Calculations on a surface Ti atom (bonded to 5 N, and to Cl of the adsorbate; level with the adsorbate-free surface's top heavy atom; one of 3 alike) beside reacted GaCl3 (split into ClGa (on Ti) and 2 × Cl (on Ti)) on clean TiN(100) slab (coverage 0.86 × 10¹⁴ cm⁻²) with r²SCAN+rVV10 (remark: other products may be lower) yield a shortest Ti–N bond of 2.11 Å, a maximum Ti–N bond length of 2.13 Å and a d(Ti–Cl_ads) of 2.44 Å.